Simulation summary

| crystal | case | theory | remark | ¹¹⁵In quadrupole coupling C_Q (eQV_zz/h) [MHz] | EFG asymmetry parameter η |
|---|---|---|---|---|---|
| amorphous InGaZnO4 cooled from the melt at 270 K/ps | In atom (bonded to 5 O; 3.98 Å from the defect) at an O vacancy holding one H (charge +1; as H on metal; the missing O was bonded to 2 In and 1 Zn; nearest metals Zn at 1.9 Å, In at 2.1 Å, In at 2.3 Å, Ga at 3.2 Å and Ga at 3.3 Å) | r2SCAN | such values missed their lab check, which had only other elements; a learned potential made the glass | 194 | 0.71 |